Computed values

crystal & symmetry & system & theory & remark & result \\
\hline
alpha-alumina & R$\bar{3}$c & Sc substitutional on Al, charge 0, atom: Al with 6 O at 1.86 to 1.97 Å, 3.7 Å from the defect & PBEsol ΔSCF on r2SCAN geometries & such values missed their lab check, which had only other elements & Al 2p BE shift vs. pristine crystal 0.03 eV \\
germanium-I & - & P substitutional, charge state +1, free-carrier scattering neglected, defect concentration 1 × 10²⁰ cm⁻³ & r2SCAN + T-matrix and Boltzmann transport & this method missed its lab check on dopants that give free carriers & κ$_{ph}$ at T = 200 K 80.5 W/mK; κ$_{ph}$ at T = 400 K 39.8 W/mK; κ$_{ph}$ at T = 600 K 26.1 W/mK \\
CHCHCHCHCC* → CCHCHCHCC* + H* on the Mo/N-terminated β-Mo$_2$N(001) surface & - & - & rev-vdW-DF2 & not checked against measurements & ΔE$_r$ (each adsorbed species calculated separately) -0.24 eV \\
reaction MoBr2(CO)3(g) + e⁻ → MoBr(CO)3⁺(g) + Br(g) + 2e⁻ & - & - & r2SCAN-D4//ωB97X-D3(BJ) & not checked against measurements; a ground state's spin is unsure & thermochemical reaction threshold ΔE(0 K) 11.09 eV \\
interstitial H near the interface of amorphous SiO2 on amorphous InGaZnO4 (model 2) & - & 0.9 Å into the amorphous SiO2 from interface 2, bonded to 1 O at charge +1, bonded to 1 Zn at charge -1 & HSE06 hybrid DFT & one site in one model; this method missed its lab check & isotropic H-1 hyperfine coupling constant of the atom with the largest spin density, charge state 0 1236.8 MHz \\
*BHOCH(CH$_2$N(CH$_3$)$_2$)(CH$_3$) → *BOCH(CH$_2$N(CH$_3$)$_2$)(CH$_3$) + *H over Cu(111) & - & - & harmonic transition-state theory on optB88-vdW//rev-vdW-DF2 & the same calculation in rev-vdW-DF2 missed its lab check on barriers & log₁₀ of the forward rate constant k$_f$ (s⁻¹) at 200 °C 9.3; log₁₀ of the forward rate constant k$_f$ (s⁻¹) at 300 °C 10.0; log₁₀ of the forward rate constant k$_f$ (s⁻¹) at 400 °C 10.5; 300 °C reverse rate constant per site at unit coverages, log10(k/s⁻¹) 10.0 \\
Y,Sc-codoped m-HfO$_2$ (P21/c), 6.25% Y and 6.25% Sc per cation site, compensating V_O on 3.12% of O sites & - & 0 GPa, Hf$_{28}$Y$_2$Sc$_2$O$_{62}$ quasirandom supercell, single configuration & r2SCAN+rVV10 & not checked against measurements & mean optical dielectric constant 4.46 \\
CHC* dissociation to C2* + H* on the (110) face of the γ phase of TiAl, Al-terminated & - & - & RPBE//rev-vdW-DF2 & not checked against measurements & ΔE$_r$ (each adsorbed species calculated separately) 0.36 eV \\
CHCC(O)CHC* dissociation into CCHCO* and CHC* on Ir(211) & - & - & optB88-vdW//rev-vdW-DF2 & the same calculation in rev-vdW-DF2 missed its lab check & barrier height from the adsorbed reactant to the transition state 1.15 eV \\
reaction AlCpCl* → Al(Cp)* + Cl* on Al-terminated Al3Ta(110) & - & - & rev-vdW-DF2 & - & transition-state Al–Cl bond length for the bond being broken 3.27 angstrom; rigid-slab imaginary frequency at the first-order saddle point, given as a positive number 52 cm^-1; transition-state net Bader charge of the adsorbate -0.90 e; ZPVE correction to the forward barrier height -0.01 eV \\
amorphous InGaZnO4 of low density (5.53 g/cm³) & - & Zn atom (bonded to 4 O at 1.96 to 2.06 Å), defect-free, quenched sample 6 & HSE06 on r2SCAN geometries & such values missed their lab check; a learned potential made the glass & ⁶⁷Zn quadrupole coupling C_Q (eQV_zz/h) 23.0 MHz \\
the gas-phase dissociation SiH2=NH → SiH2N + H & - & parent molecule: silanimine & PBE0-D3(BJ)//ωB97X-D3(BJ) & not checked against measurements & bond dissociation energy D_0 4.50 eV \\
O vacancy near the interface of amorphous HfO$_2$ on monolayer MoS$_2$ & - & interface 1, depth 5.2 Å into a-HfO$_2$, 4 hafnium neighbors & HSE06+D3(BJ) & one site in one model & total spin moment in charge state +2 0.00 Bohr magnetons; shortest Hf-Hf distance across the vacancy in charge state +2 3.54 angstrom \\
amorphous Al2O3 on amorphous InGaZn4O7 & - & In atom (bonded to 5 O at 2.04 to 2.40 Å; 6.6 Å into the amorphous InGaZn4O7 from the interface) in a stack & r2SCAN ΔSCF on HSE06 geometries & atoms' shifts narrowly missed their lab check; one small model of the interface & ΔBE(In 3d) vs. the amorphous InGaZn$_4$O$_7$ interior mean 0.08 eV \\
adsorbate-free CoSi$_2$(111) cut to expose an intact Si-Co-Si sandwich layer & - & O atom (bonded to C) of intact adsorbed CO, coverage 0.91 × 10¹⁴ cm⁻² & r2SCAN ΔSCF on r2SCAN+rVV10 geometries & its lab check passed, but had no case like this & O 1s binding energy (referenced to the Fermi level, calibrated to one measured line) 531.94 eV \\
neutral Li atom interacting with a neutral Ru atom in vacuum & - & lowest state found, E(AB) − E(A) − E(B) & scalar-relativistic CCSD(T) & not checked against measurements & energy relative to the separated atoms at R = 0.1 Å 8970.6 eV; energy relative to the separated atoms at R = 0.125 Å 6181.4 eV; energy relative to the separated atoms at R = 0.15 Å 4471.8 eV; energy relative to the separated atoms at R = 0.2 Å 2618.2 eV; energy relative to the separated atoms at R = 0.25 Å 1700.8 eV; energy relative to the separated atoms at R = 0.3 Å 1159.0 eV \\